Crystal	Space group	Case	Theory	Remark	Result
fivefold site on the (01-12) surface of CrF<sub>3</sub>	-	top Cr atom (originally bonded to 5 F) carrying 3 hfac (the surface has 3 F fewer), 1.27 nm² surface cell	r2SCAN+rVV10	a state may be metastable; crowded by its periodic images	atomic charge of Cr from Bader analysis 2.06 e; total Bader charge on the ligands -1.98 e; displacement of the Cr atom away from the surface 1.39 Å; shortest Cr-surface bond distance, d<sub>min</sub> 1.91 Å; remaining surface coordination of the Cr atom, ligands excluded 3
2H-MoTe<sub>2</sub>	P6<sub>3</sub>/mmc	point defect Cr<sub>i</sub>	r2SCAN+rVV10	-	net atomic charge of Cr from Bader analysis, defect charge state +2 0.95 e; net atomic charge of Cr from Bader analysis, defect charge state +1 0.62 e; net atomic charge of Cr from Bader analysis, defect charge state -1 0.60 e